PBEsol ΔSCF on r2SCAN+rVV10 geometries gives a Zr atom (bonded to 4 Cl, and to 2 F of the surface) of intact adsorbed ZrCl4 on a-HfO<sub>2</sub> (6.7 F/nm²) (adsorbed at an areal density of 0.84/nm²) (remark: not checked against measurements; one small patch, and a learned potential made the glass; the surface is metastable, as it has a lower form; a bond of the surface opens; less sure for a transition metal in a compound) a ΔBE(Zr 3d5/2) vs. gas-phase ZrCl<sub>4</sub> (reference Zr bonded to 4 Cl) of -0.57 eV. PBEsol ΔSCF on r2SCAN+rVV10 geometries gives a surface Zr atom (bonded to 6 O, and to C of the adsorbate; 1.8 Å below the adsorbate-free surface's top heavy atom) beside reacted CF2 (split into CHFO (with OH from the slab, on Zr) and F (on Zr)) on monoclinic ZrO<sub>2</sub>(-111) hydroxylated to 4.5 bridged OH groups/nm² (adsorbed at an areal density of 0.75/nm²) (remark: its lab check passed, but had no case like this; other products may be lower; less sure for a transition metal in a compound) a Zr 3d5/2 CLS relative to the substrate component of -0.02 eV.